Calculated properties

| Crystal | Symmetry | System | expt. | Method | Remark | Result |
|---|---|---|---|---|---|---|
| Ni3Au | Imm2 | - | - | DFT-PBEsol | - | longest distance from Au to its first shell of neighbours 2.667 Å |
| Se (elemental selenium) | Pbam, orthorhombic | - | - | DFT (LDA) | - | density of states within about 0.2 eV of the Fermi level 0.474 states/eV per atom; mean Fermi velocity 10.24 10⁵ m/s |
| Al₄P₂AsSb | Pmm2, orthorhombic | -2% biaxial strain in the (010) plane | - | GFN1-xTB (tight binding) | without LO-TO splitting | top optical phonon 422 cm-1 |
| ordered In₀.₂₅Ga₀.₇₅Sb | P4̄3m, cubic | - | In0.25Ga0.75Sb (alloy, F-43m): band gap 0.5 eV (polycrystal, 300 K, electrical and optical) | B3LYP | doubtful: the run may have ended in a false, metastable or unconverged electronic or spin state | computed band gap 0.6 eV |